First-principles data

When a (100)-oriented surface of RhSb2 (P21/c) is calculated with r2SCAN+rVV10, the work function is 4.82 eV.

We ran r2SCAN+U on Sr7Cu24PtO32 (Cmm2) and found that its formation energy per atom is -1.27 eV/atom.

When Zn4Be6Ge3Si7N20 (Pm) is calculated with an optimally tuned hybrid (PBE-based, with a spin-orbit correction), the calculated difference between the minimum direct gap and the fundamental gap with the optimally tuned hybrid functional is 0.00 eV.

When ScFe4P2 (P42/mnm) is calculated with DFT (r2SCAN), the density is 6.01 g/cc, the decomposition energy ΔEd (compound minus competing phases) is 18 meV atom⁻¹, the energy of cohesion is 4.82 eV/atom and the electronic DOS g(EF) is 0.62 per eV per atom.